{"formula": "a single W adatom on Ru(0001) with Co in a quarter of its top layer", "xc": "r²SCAN+rVV10", "remark": "not checked against measurements; the added element's arrangement is assumed", "lowest hopping diffusion barrier [eV]": 0.809}
{"formula": "a single Ru adatom on Mo(110), with half a layer of O in threefold hollows (2×1)", "xc": "r²SCAN+rVV10", "remark": "this method missed its lab check on barriers; the adatom is metastable, as it's lower once it enters or rearranges the surface; it may sink or react before it hops", "lowest hopping diffusion barrier [eV]": 0.977, "surface migration energy by the hopping mechanism, second easiest direction [eV]": 1.226}